Simulation summary

Crystal & Method & Energy referenced to the starting point [eV] \\
\hline
Si: silicon with 2 O and 1 H added, in charge state −1, structure 3dafbf & DFT-r2SCAN & -0.41 \\